Computed values

formula	case	theory	remark	result
amorphous In-Ga-Zn oxide (In:Ga:Zn = 5:1:6)	Zn atom (bonded to 4 O at 1.88 to 2.03 Å), defect-free, quenched sample 7	LAK on r2SCAN geometries	such values missed their lab check; a learned potential made the glass; the sign means little, as η is near 1	nuclear quadrupole coupling constant C_Q of ⁶⁷Zn 14.0 MHz
zircon-type HfSiO4	Ti_{Hf}, charge -1, spin 1/2, about D2d symmetry, nucleus: O with 1 Si at 1.62 Å and 2 Hf at 2.12 to 2.25 Å, 4.05 Å from the atom with the most spin, mean of 8 alike	HSE06	-	isotropic ¹⁷O HFCC -0.21 MHz; ¹⁷O dipolar hyperfine coupling T (A∥ = a_iso + 2T) -0.19 MHz; ∫(ρ↑ − ρ↓) dV over the atom's Voronoi cell 0.000 electrons
an isolated pair of neutral Os and Tl atoms	lowest electronic state found, classical scattering by the repulsive part of the potential, by centre-of-mass energy	scalar-relativistic r2SCAN	not checked against measurements	σ_m at 100 eV 5.94 Å²; σ_m at 300 eV 3.92 Å²; σ_m at 1000 eV 2.31 Å²; σ_m at 3000 eV 1.35 Å²
F_O in amorphous Ga-Zn oxide (Ga:Zn = 1:5)	at an O site originally bonded to Ga at 1.80 Å, Ga at 1.82 Å, Zn at 1.96 Å, Fermi level at the conduction band minimum, against ½F2 and ½O2	HISS	a learned potential made the glass; not checked against measurements; one site in one model; includes a lasting rearrangement of the glass	E_f (q = +1) -0.27 eV